Calculations on Fe2CoPtNi4 (Pmm2) (+4.5% uniaxial strain along [010]) with DFT (PBEsol) yield a maximum distance from Pt to its first-shell neighbors of 2.602 Å and a mean strain normal to the load axis of -1.409 %. Calculations on monoclinic IrPtNi$_{6}$Si$_{8}$ (Pm) ((001) biaxial strain, ε = +1.2%) with DFT (PBEsol) yield a maximum distance from Pt to its first-shell neighbors of 2.761 Å and an ε$_{⊥}$ (normal to the (001) plane) of -1.220 %. With DFT (PBEsol), we obtain for orthorhombic RuCoIrPtSi$_{8}$ (Pmm2) ((001) biaxial strain, ε = +2.4%) a maximum distance from Pt to its first-shell neighbors of 2.554 Å. With DFT (PBE), we obtain for monoclinic ordered PtGe$_{0.25}$Si$_{0.75}$ (Pm) (+1% uniaxial strain parallel to [010]) a maximum distance from Pt to its first-shell neighbors of 3.037 Å and a mean strain normal to the load axis of -0.373 %. Calculations on monoclinic Pt$_{3}$PdSi$_{4}$ (Pm) ((010) biaxial strain, ε = +2.25%) with DFT-LDA yield a maximum distance from Pt to its first-shell neighbors of 2.931 Å and an ε$_{⊥}$ (normal to the (010) plane) of -2.833 %. With DFT (PBEsol), we obtain for FePtPd2Ni4 (Pmm2) (-0.5% biaxial strain in the (010) plane) a maximum distance from Pt to its first-shell neighbors of 2.726 Å and an ε$_{⊥}$ (normal to the (010) plane) of 0.585 %. With r2SCAN meta-GGA, we obtain for monoclinic Ir$_{2}$PtPdSi$_{4}$ (Pm) ((001) biaxial strain, ε = -0.8%) a maximum distance from Pt to its first-shell neighbors of 3.002 Å and an ε$_{⊥}$ (normal to the (001) plane) of 0.658 %. With DFT-LDA, we obtain for orthorhombic Mn$_{2}$PtNi (Pmmm) ((001) biaxial strain, ε = +1.5%) (remark: doubtful) a maximum distance from Pt to its first-shell neighbors of 2.659 Å and an ε$_{⊥}$ (normal to the (001) plane) of -0.814 %. With r2SCAN meta-GGA, we obtain for orthorhombic PtCuAl$_{4}$ (Cmmm) a maximum distance from Pt to its first-shell neighbors of 2.855 Å. With r2SCAN meta-GGA, we obtain for orthorhombic Pt$_{5}$PdGe$_{2}$Si (Amm2) (+3% uniaxial strain parallel to [010]) a maximum distance from Pt to its first-shell neighbors of 2.978 Å and a mean strain normal to the load axis of -1.190 %. With DFT (PBE), we obtain for monoclinic PtPdAu$_{2}$ (P2/m) (+1.5% uniaxial strain parallel to [001]) a maximum distance from Pt to its first-shell neighbors of 2.894 Å and a mean strain normal to the load axis of -0.531 %. Calculations on orthorhombic PtNiSi$_{2}$ (Pmn2$_{1}$) (+1% uniaxial strain parallel to [010]) with DFT (PBEsol) yield a maximum distance from Pt to its first-shell neighbors of 2.822 Å and a mean strain normal to the load axis of -0.345 %. Calculations on orthorhombic PtPd$_{5}$Si$_{3}$ (Amm2) (+1.5% uniaxial strain parallel to [001]) with DFT (PBE) yield a maximum distance from Pt to its first-shell neighbors of 2.485 Å and a mean strain normal to the load axis of -0.613 %. With DFT (PBE), we obtain for orthorhombic MnPtNi$_{2}$ (Pmm2) ((010) biaxial strain, ε = -0.8%) a maximum distance from Pt to its first-shell neighbors of 2.741 Å and an ε$_{⊥}$ (normal to the (010) plane) of 0.860 %. With DFT (PBE), we obtain for Pt3Cu (Pmmm) (-2.4% uniaxial strain along [001]) a maximum distance from Pt to its first-shell neighbors of 2.775 Å. Calculations on orthorhombic ordered PtGe$_{0.5}$Si$_{0.5}$ (Pmc2$_{1}$) ((001) biaxial strain, ε = -3%) with r2SCAN meta-GGA yield a maximum distance from Pt to its first-shell neighbors of 3.065 Å and an ε$_{⊥}$ (normal to the (001) plane) of 3.734 %. Calculations on Sc2Pt3Si2 (Pbam) with DFT (PBE) yield a maximum distance from Pt to its first-shell neighbors of 2.562 Å. With DFT (PBE), we obtain for monoclinic IrPt$_{3}$Ge$_{2}$Si$_{2}$ (Pm) ((001) biaxial strain, ε = +2%) a maximum distance from Pt to its first-shell neighbors of 3.156 Å and an ε$_{⊥}$ (normal to the (001) plane) of -1.923 %. With DFT (PBE), we obtain for monoclinic PdPtGeSi (Pm) (pressurized to 7.5 GPa) a maximum distance from Pt to its first-shell neighbors of 3.048 Å and a volume change of -4.548 %. With DFT (PBEsol), we obtain for monoclinic Pt$_{2}$Pd$_{2}$GeSi$_{3}$ (Pm) ((001) biaxial strain, ε = +2%) a maximum distance from Pt to its first-shell neighbors of 3.042 Å and an ε$_{⊥}$ (normal to the (001) plane) of -1.989 %. With DFT (PBE), we obtain for HfPtSi2 (Pmn21) a maximum distance from Pt to its first-shell neighbors of 2.662 Å. Calculations on PtSi2C2Sn (Imm2) (+1% uniaxial strain along [100]) with DFT (PBE) yield a maximum distance from Pt to its first-shell neighbors of 2.388 Å and a mean strain normal to the load axis of -0.160 %. With DFT (PBE), we obtain for Fe2Co2PtNi (Amm2) a maximum distance from Pt to its first-shell neighbors of 3.043 Å. Calculations on monoclinic PtPd$_{2}$Cd (C2/m) ((100) biaxial strain, ε = +2.25%) with DFT (PBEsol) yield a maximum distance from Pt to its first-shell neighbors of 2.897 Å and an ε$_{⊥}$ (normal to the (100) plane) of -1.877 %.